First-principles data

parallel-plate capacitor of wurtzite-type Al0.67Sc0.33N(0001) with both Mo(110) plates grounded, 8 cation planes thick, ordered alloy with zigzag chains of the rarer cation, bcc Mo strained to fit the film, abrupt single-domain model, with 2/3 N added for each outermost cation at its top interface, polarized toward the top interface by LDA on r2SCAN+rVV10 geometries (remark: not checked against measurements; includes any change in the interface's reconstruction) => energy relative to the stoichiometric interface (N2 reference at 0 K, uncorrected) -2.25 eV per N added
CH3C(CH2)NC(CH3)NC(CH2)CH2 adsorbed on Ni-terminated δ-Ni2Si(100) (axes b < a < c) by RPBE//rev-vdW-DF2 (remark: the same calculation in rev-vdW-DF2 missed its lab check) => reaction energy to form it from the gases CH4, NH3 and H2 10.37 eV